Simulation summary

a-InGaZnO4 cooled at a rate of 3 × 10¹² K/s, O atom (bonded to 1 Ga and 3 Zn at 1.87 to 2.05 Å), defect-free, quenched sample 6 by r2SCAN (remark: such values missed their lab check; a learned potential made the glass) → electric quadrupole coupling constant C_Q of the O-17 nucleus -2.87 MHz, asymmetry parameter η of the electric field gradient tensor 0.77
bixbyite indium sesquioxide in #206, B-for-In substitution, C2-symmetric In site, charge +3, 1 unpaired electron, B relaxed off the site, no free-carrier scattering, 1e20 defects/cm³ by HSE06 (partly with r²SCAN force constants) + T-matrix and Boltzmann transport (remark: the same calculation in r2SCAN missed its lab check on dopants that give free carriers; the defect's scattering is probably a little low; leaves out scattering by the defect's spin or reorientation) → κ_L reduction at room temperature 27 %, additional thermal resistivity at room temperature 29 m K/kW
reaction Ti(CH3)2Cp2* → Ti(CH2)(CH3)Cp2* + H* on Si-terminated C54-TiSi2(111) precovered with 17.6 Ti per nm², 1.82 nm² cell by rev-vdW-DF2 (remark: this method missed its lab check on clean surfaces' barriers; the program warned about an electronic state; it may split as it lands) → E_TS − E_IS, with the adsorbed reactant as initial state 0.27 eV
clean AlN(10-10) surface, surface Al atom (bonded to 3 N, and to Co of the adsorbate; level with the adsorbate-free surface's top heavy atom) beside intact adsorbed CoCp(CO)2, coverage 1.08 per nm² by HSE06 ΔSCF on r²SCAN+rVV10 geometries (remark: its lab check passed, but had no case like this) → ΔBE(Al 2p3/2) vs. the substrate peak 0.37 eV
hydroxylated α-cristobalite SiO2(101) (single silanols, 4.9 OH/nm²), reaction Al-O-H* + LaCp3 → Al-O-La(C5H5)2* + CpH (next cycle's ligand exchange; following O-H* + AlMe3 → O-AlMe2* + CH4 and then O-AlMe2* + H2O → O-AlMe(OH)* + CH4 and then O-AlMe(OH)* + H2O → O-Al(OH)2* + CH4; the grafted Al is bonded to one O and one OH of the surface), 1.63 nm² cell by transition-state theory on HSE06-D3(BJ)//r²SCAN+rVV10 (remark: r2SCAN+rVV10 missed its lab check on barriers; the products lie above the transition state; the reference surface relaxed to a lower form; the starting fragment isn't quite the equation's) → decadic logarithm of the unimolecular rate constant (s⁻¹) for reaction of the adsorbed complex at 100 °C 7.3, decadic logarithm of the unimolecular rate constant (s⁻¹) for reaction of the adsorbed complex at 200 °C 8.5, decadic logarithm of the unimolecular rate constant (s⁻¹) for reaction of the adsorbed complex at 300 °C 9.3, decadic logarithm of the unimolecular rate constant (s⁻¹) for reaction of the adsorbed complex at 400 °C 9.9
indium diffusion along the (11-21)[1-100] symmetric tilt grain boundary in hexagonal close-packed ruthenium by PBEsol (remark: the same calculation in r2SCAN missed its lab check) → segregation energy relative to the most stable site in bulk Ru (negative = favourable) -0.56 eV
wurtzite AlN with As on 4.17% of the anion sites, stress-free, Al48N46As2 cell, uniform polarization reversal through the layered hexagonal structure by r²SCAN+rVV10 (remark: not checked against measurements) → ferroelectric switching energy barrier 299.3 meV per formula unit, E_reversed − E_initial (dopants fixed in place) 0.0 meV per formula unit, spontaneous polarization P_s (half the switched charge along c) 129.9 μC cm⁻²
SrF2(111) facet, reaction Sr(CH3COO)2* → Sr vacancy + Sr(CH3COO)2(g) at a top Sr atom (originally bonded to 7 F), 1.29 nm² cell by r²SCAN+rVV10 (remark: not checked against measurements) → desorption energy of the volatile etch product 5.76 eV
polar orthorhombic hafnium dioxide in #29, Y-for-Hf substitution adjacent to an Al-for-Hf substitution, in its lowest form at each charge by HSE06 (remark: not checked against measurements) → formation energy relative to the unstrained crystal at -1.5% hydrostatic volume strain, charge -2, Fermi energy at the valence band edge 100 meV, formation energy relative to the unstrained crystal at +1.5% hydrostatic volume strain, charge -2, Fermi energy at the valence band edge -99 meV, change in defect formation energy at -2% biaxial strain in the (001) plane for charge state -2, with the Fermi level at the VBM 12 meV, formation energy change ΔE_form at the VBM for defect charge -2 (uniaxial stress ∥ [100], -1% strain) -14 meV, formation energy change ΔE_form at the VBM for defect charge -2 (uniaxial stress ∥ [100], +1% strain) 5 meV
I_ad on the Si-terminated CoSi2(111) slab already bearing 6.3 CH2CHCH2 adsorbates per nm², 1.12 nm² cell by rev-vdW-DF2 (remark: this method missed its lab check on clean surfaces; the surface itself rearranges; the layer rearranges into a higher form than its reference, and a lower one may exist; the search may have missed a lower arrangement of the layer) → adsorption energy (negative values indicate binding) -1.67 eV, weakening of adsorption relative to the clean surface (positive if weaker) 0.85 eV
a-Al2O3 with F (reconstructed), one impact of a neutral 35 eV Ar atom, incident along the normal, aimed at a point 0.1 Å from the middle of the widest gap between the top atoms, on a line that passes 0.39 Å from Al 1.4 Å below the top and 1.55 Å from O 0.9 Å below the top, slab at 0 K, at the moment of the greatest force on the projectile by r2SCAN (remark: not checked against measurements; one trajectory, not a mean; a learned potential made the glass) → relative potential energy (reference: substrate at rest, projectile far from the surface) 18.55 eV
hafnium metal (Hf) in #194, dissolved Fe by PBEsol on r²SCAN geometries (remark: the same calculation in r2SCAN missed its lab check on differences between solutes) → equilibrium activation enthalpy of vacancy-assisted diffusion, with its most stable site as the zero of energy 3.00 eV
Ga at the Σ5 symmetric tilt grain boundary with [001] tilt axis and (210) GB plane in bcc Mo, substituting on the most compressed Mo site, one solute atom per 0.89 nm² by r2SCAN (remark: this method missed its lab check) → segregation energy relative to a substitutional site in bulk Mo (negative = favorable segregation) -0.39 eV
lanthanum-doped o-Hf0.75Zr0.25O2 (Pbcn), dopant content 6.25% of cation sites, compensating oxygen-vacancy content 1.56% of oxygen sites, stress-free, one quasi-random Hf23Zr7La2O63 cell by r2SCAN (remark: not checked against measurements) → shortest lattice parameter of the pseudocubic cell 4.980 angstrom, intermediate pseudocubic lattice parameter 5.248 angstrom, pseudocubic long-axis length 5.717 angstrom
F at a subsurface interstitial site of Si-terminated TaSi2(10-12), the most weakly bound atom of an adsorbed layer of 9.8 F atoms/nm² (10 per cell), with the others left on the surface, most stable site 2.15 to 4.3 Å deep by rev-vdW-DF2 (remark: the layer reconstructs the surface, and other reconstructions may be lower; metastable, as a structure with a displaced host atom lies lower) → F vib. freq. (fixed host, min. of 3 modes) 227 cm^-1, wavenumber ν̃ of the second highest of three localised fluorine vibrations in a static lattice 272 cm^-1, highest of three vibrational eigenfrequencies with only the F atom free to move 381 cm^-1
GaN in P63mc, recoiling N atom, wurtzite structure, bonded to 4 Ga, 192-atom cell at 0 K, kicked along [0.19 0.81 -1 0.17], 14° from pointing at a bonded neighbour, on a line that passes 0.5 Å from the Ga atom 1.9 Å ahead, one trajectory after a recoil of 20.6 eV by r²SCAN molecular dynamics → recoil atom kinetic energy after 2.67 fs 17.39 eV, recoil atom kinetic energy after 4.02 fs 11.86 eV, recoil atom kinetic energy after 5.44 fs 4.80 eV, recoil atom kinetic energy after 8.08 fs 4.98 eV, recoil atom kinetic energy after 11.95 fs 10.67 eV, recoil atom kinetic energy after 17.55 fs 7.36 eV
amorphous Al2O3 film on amorphous InGaZnO4, Ga atom (bonded to 1 N at 1.78 Å and 2 O at 1.78 to 1.79 Å; bonded to the added N; 0.8 Å into the amorphous InGaZnO4 from the interface) at an O vacancy with 2 N in place of 2 O beside it (charge 0; 0.6 Å into the amorphous InGaZnO4 from the interface) in a stack by PBEsol ΔSCF on HSE06 geometries (remark: atoms' shifts narrowly missed their lab check; one small model of the interface; includes a wider rearrangement of the stack) → ΔE_B(Ga 2p) referenced to the average line position inside the a-InGaZnO4 layer without the defect 0.17 eV, initial-state contribution to the Ga 2p core-level shift relative to the mean line position inside defect-free amorphous InGaZnO4 0.34 eV, screening contribution to the Ga 2p binding-energy shift with respect to the average inside the a-InGaZnO4 without the defect -0.17 eV
bixbyite yttrium(III) oxide, interstitial H adjacent to an O vacancy, charge -1, C1 symmetry, local vibrational mode: the 3rd highest of 3 by r2SCAN → fraction of the mode's kinetic energy localized on the defect's H atom 0.96, angular deviation from ⟨111⟩ of the motion of the hydrogen atom in the defect 5 deg
the reaction Al(acac)(CH3)* → Al(CH3)* + acac* on Rh(100), acac: acetylacetonate by rev-vdW-DF2 (remark: this method missed its lab check) → E_TS − E_IS, with the adsorbed reactant as initial state 1.14 eV
cadmium(II) telluride (CdTe), interstitial O, in the lowest form on its migration path by r2SCAN (remark: a rival form or path lies close; not checked against measurements) → lowest eigenvalue of the elastic dipole tensor in charge state 0 (positive for lattice expansion) 2.2 eV, median of the three elastic dipole tensor eigenvalues for the defect with charge 0 (positive when the crystal tends to expand) 2.4 eV, largest principal value of the elastic dipole tensor in charge state 0 (positive for lattice expansion) 6.0 eV
Si monovacancy near the interface between Si2N2O and Si(001), 2.1 Å into the Si from interface 2, at a site bonded to 4 Si by TASK (remark: one site in one model; the same calculation in HSE06 missed its lab check) → effective correlation energy U for defect charge q = +1 0.35 eV, effective correlation energy U for defect charge q = 0 1.16 eV
monoclinic ZrO2 in P21/c, C on O's site next to Cl on O's site, in its lowest form at each charge by DD-r²SCAN (remark: not checked against measurements) → defect relaxation volume in charge state -1 at E_F = E_VBM 25.3 Å3, relaxation volume for q = -1, E_F at the CBM 25.0 Å3, slope of defect formation energy vs. (001) biaxial tensile strain, charge state -1, Fermi level at VBM -153 meV/%, formation energy change per unit tensile strain under [100] uniaxial stress, q = -1, E_F at the valence band maximum -244 meV/%
reaction Hf(NH2)Cp2Cl* → Hf(NH2)Cp2* + Cl* on Hf/N-terminated HfN(100) by harmonic transition-state theory on r²SCAN+rVV10//rev-vdW-DF2 (remark: the same calculation in rev-vdW-DF2 missed its lab check on barriers; a lower minimum than the products' lies just after the saddle) → common logarithm of the rate constant of the back reaction in s⁻¹ per site, at 300 °C and unit coverages 9.0
tetragonal (P42/nmc) ZrO2 with Sr on 6.25% of the cation sites and Nb on 12.5% of the cation sites, stress-free, one quasi-random Zr26Nb4Sr2O64 cell by HSE06 on r²SCAN+rVV10 geometries (remark: the same calculation in r2SCAN+rVV10 missed its lab check; the tetragonal cell is distorted, and is tetragonal only on average) → E − E_Pca2_1 -2.6 meV per formula unit
amorphous oxide with a metal composition of In:Ga:Zn = 1:1:2, O atom (bonded to 1 Ga and 2 Zn; 3.87 Å from the defect) at an O vacancy (charge 0; the missing O was bonded to 1 Ga and 2 Zn; nearest metals Zn at 1.6 Å, Ga at 1.6 Å, Zn at 2.1 Å, Zn at 3.3 Å and Ga at 3.3 Å) by r2SCAN (remark: such values missed their lab check; a learned potential made the glass; includes a lasting rearrangement of the glass) → electric quadrupole coupling constant C_Q of the O-17 nucleus -2.68 MHz, asymmetry parameter η of the electric field gradient tensor 0.46
Pt2Al3 in P-3m1, free-standing 1.25 nm diameter [0001] nanowire, 40 atoms per repeat, as Al24Pt16 by PBEsol + non-self-consistent spin-orbit coupling on rescaled r²SCAN geometries → DOS at E_F 0.514 states/(eV atom)
clean MgO(100) surface, reaction MgCl2(THF)* + 2 H* (on O) → Mg vacancy holding 2 H + MgCl2(THF)(g) at a top Mg atom (originally bonded to 5 O), 1.41 nm² cell by RPBE//r²SCAN+rVV10 (remark: not checked against measurements; a state may be metastable) → desorption energy of the volatile etch product 1.28 eV
amorphous In-Zn oxide (In:Zn = 5:1), In atom (bonded to 5 O at 2.09 to 2.39 Å), defect-free, quenched sample 3 by r2SCAN (remark: such values missed their lab check, which had only other elements; a learned potential made the glass) → C_Q (e²qQ/h) of ¹¹⁵In -99 MHz, asymmetry parameter η of the electric field gradient tensor 0.66
reaction Al(C2H5)3* → Al(C2H5)2* + C2H5* on Al-terminated RuAl(100) precovered with 7.4 CO per nm², 1.07 nm² cell by RPBE//rev-vdW-DF2 (remark: the layer rearranges into a lower form than its reference; the barrier may be too high, as the path starts above the reactants' lowest state; the surface itself rearranges; the layer rearranges into a higher form than its reference, and a lower one may exist; an earlier saddle may be higher; the reactant is unbound in this method, so this means little) → E_TS − E_IS, with the adsorbed reactant as initial state 1.45 eV
CaF2 in Fm-3m, La on Ca's site next to Na on Ca's site, in its lowest form at each charge by r2SCAN (remark: one charge would lose its carrier to a band; not checked against measurements) → E(+/0) - E_VBM -0.14 eV, pressure coefficient of the energy separation from the VBM up to the (+1/0) level -8 meV/GPa, pressure coefficient of the energy separation from the (+1/0) level up to the CBM 75 meV/GPa
amorphous oxide with a metal composition of In:Ga:Zn = 2:3:1, O atom (bonded to 1 In and 3 Ga; 3.56 Å from the defect) at an O vacancy (charge +2; the missing O was bonded to 2 In and 2 Ga; nearest metals Ga at 2.2 Å, In at 2.4 Å, In at 2.5 Å, Ga at 3.0 Å and Ga at 3.3 Å) by HSE06 on r²SCAN geometries (remark: such values missed their lab check; a learned potential made the glass) → electric quadrupole coupling constant C_Q of the O-17 nucleus 4.51 MHz
reaction Mo((CH3)3CN)2(N(CH3)2)2(g) + 2 SiH3CH3(g) → MoSi2(s) + 2 CH3C(CH2)CH3(g) + 2/3 CH2CCH2(g) + 2 CH3NCH2(g) + 20/3 H2(g) + N2(g) by RPBE//rev-vdW-DF2 (remark: this method missed its lab check, putting depositions too far uphill) → ΔE_el for the reaction 3.80 eV, Gibbs free energy of reaction at 200 °C and 1 bar partial pressure of each gas -3.26 eV, Gibbs free energy of reaction at 300 °C and 1 bar partial pressure of each gas -4.48 eV, Gibbs free energy of reaction at 400 °C and 1 bar partial pressure of each gas -5.72 eV